First-principles data

Compound, Method, Remark, Work of separation [J m-2]
tetragonal TaAs(001)/triclinic Ca2V2O7(100), r²SCAN+rVV10, this method failed a lab check: work of separation, 0.55